DFT results

Calculations on PbCd2S3 in Imm2 (+1.5% uniaxial strain along [001]) with HISS yield a calculated minimum vertical band gap of 2.822 eV.